Calculated properties

* Pm-3n Mo3Ga(100) on P4/nmm BaHCl(001): r²SCAN+rVV10 (remark: this method failed a lab check: work of separation) work of separation 0.64 J/m²
* PrH2 (111) [Fm-3m]/Ta2Ni (211) [I4/mcm]: r²SCAN+rVV10 work of separation 2.48 J/m², shortest distance across 1.65 Å, contact potential -1.58 eV
* Fd-3m TiW(100) [bcc (100)] on Pm-3m RuAl(100): r²SCAN+rVV10 work of separation 6.00 J/m², shortest distance across 2.22 Å, contact potential -0.55 eV
* Im-3m K(100) on I-42m Ag2ZnSnS4(001): r²SCAN+rVV10 (remark: this method failed a lab check: work of separation) work of separation 0.80 J/m²
* Zn2SnO4 (101) [Imma] [spinel (111)]/MoS2 (0001) [R3m]: r²SCAN+rVV10 work of separation 0.44 J/m², shortest distance across 2.49 Å, interface dipole 1.88 eV
* Cu(001) on TaN-ended TaN(11−21) (ε-TaN structure): r²SCAN+rVV10 work of separation 2.59 J/m², work of adhesion (at most twice the metal's surface energy) 2.59 J/m², contact angle 74 degrees, spacing 1.96 Å
* Tc (0001) [P63/mmc]/Zr2N2S (0001) [P63/mmc]: r²SCAN+rVV10 (remark: this method failed a lab check: work of separation) work of separation 2.73 J/m²
* P42/mnm IrO2(100) on Fm-3m NaH(100): r²SCAN+rVV10 (remark: this method failed a lab check: work of separation) work of separation 1.08 J/m²
* NaF (001) (rock salt type)/Ga (010) interface: r²SCAN+rVV10 (remark: this method failed a lab check: a work of adhesion's change between two substrates) work of separation 0.22 J/m², work of adhesion (at most twice the metal's surface energy) 0.22 J/m², contact angle 147 degrees
* Pnma CaSnO3(100) on Pnnm CaBr2(010): r²SCAN+rVV10 work of separation 1.04 J/m², shortest distance across 2.25 Å, interface dipole -0.82 eV
* Cmcm HfSi2(001) on P63/mmc Ti3Al(10-10): r²SCAN+rVV10 work of separation 3.76 J/m², shortest distance across 2.50 Å, contact potential 0.84 eV
* R-3m PtCoO2(0001) on I4/mmm NbPd3(112): r²SCAN+rVV10 work of separation 5.89 J/m², shortest distance across 2.60 Å, contact potential 0.43 eV
* CdS (110) [F-43m]/MgF2 (110) [P42/mnm]: r²SCAN+rVV10 work of separation 0.32 J/m², shortest distance across 2.40 Å, interface dipole 0.28 eV
* K2Pt (111) [Fm-3m]/MoO3 (100) [Pnma]: r²SCAN+rVV10 work of separation 1.64 J/m², shortest distance across 2.02 Å, interface dipole -4.28 eV
* KO (110) [Cmce]/YScO3 (001) [Pnma]: r²SCAN+rVV10 work of separation 1.01 J/m², shortest distance across 2.19 Å, interface dipole -3.07 eV
* Pd13Te3 (100) [Fd-3m]/NaMgAs (001) [P4/nmm]: r²SCAN+rVV10 (remark: this method failed a lab check: work of separation) work of separation 1.35 J/m²